formula & symmetry & case & functional & remark & result \\
\hline
SnPt3S8 & P2/m & sheet, 2 layers & HSE12s & - & valence band maximum below the vacuum level 6.76 eV \\
Al13Ge2P10Sb5 & P1 & closely spaced dopants & GGA-PBEsol & doubtful: the reference from which the result counts may be unsound & pair binding energy (negative = bound) 0.195 eV \\
Th5Pb4 & P63/mcm & Sb substituting for Pb (9-fold site), 1 in 16 & r2SCAN meta-GGA & - & substitution energy E_sub -1.13 eV \\
Cu3AsTe4 & I-42m & V_As[0] defect, vs. pure elements, 32 atoms/cell & SevenNet-l3i5 (machine-learned potential) & - & formation enthalpy 1.27 eV \\